Simulation summary

GGA-PBEsol gives CuAg2C3N3Se2S (Cm) an effective mass of electrons of 0.50 mₑ.
DFT-LDA predicts that MgCd2STe2 (P3m1) has an effective mass of electrons of 0.10 mₑ.